EuAgTeF (P4/nmm), +3% uniaxial strain along [110] by MACE-MPA-0 (machine-learned potential) -> atomic volume 22.9 Å³/atom
Hf2Mn3Ga (R-3m), at 5 GPa by DFT (r2SCAN) -> a-axis lattice constant 4.837 angstrom, c-axis lattice parameter 12.38 angstrom, density ρ 11.75 g/cm3, average nearest-neighbor distance 2.568 angstrom, shortest Ga–X distance (X in the first shell) 2.491 angstrom, largest Ga–ligand distance in the first coordination shell 2.491 angstrom